Simulation summary

r²SCAN run on a-InGaZnO₄ model prepared by cooling at 3 K/ps, O atom (neighbours Ga at 1.97 Å (which has 3 O), In at 2.20 Å (5 O), In at 2.23 Å (4 O), In at 2.37 Å (6 O); 2.64 Å from the defect) at an O vacancy (charge +1; the missing O was bonded to 1 In, 1 Ga and 2 Zn; nearest metals Ga at 1.8 Å, Zn at 1.9 Å, In at 2.5 Å, Zn at 2.8 Å and Ga at 3.6 Å) (remark: a learned potential made the glass; it may ionize in a larger cell; this form is never the stable one in HSE06) finished: Ns↑ − Ns↓ in the atom's PAW sphere = 0.010 electrons, p-orbital spin population in the atom's PAW sphere = 0.041 electrons